Simulation summary

Task: estimate the RPBE//rev-vdW-DF2 result for CH$_{3}$CCH(ads) → CH$_{2}$CCH(ads) + H(ads) on the Ir(100) surface.
Answer: activation barrier from the adsorbed reactant 0.78 eV and energy of the transition state relative to the gas-phase reactant -1.95 eV

Task: estimate the rev-vdW-DF2 result for the reaction Rh(C2H4)2(Cp)* → Rh(cyclo[CCHCHCHCH])(C2H4)2* + H* on Rh(211) precovered with 11.2 H per nm² (1.78 nm² cell) (remark: this method missed its lab check on clean surfaces' barriers; an adsorbate's ring lies on the surface, and has nearly left its metal; an adsorbed state may be short-lived).
Answer: activation barrier from the adsorbed reactant 0.70 eV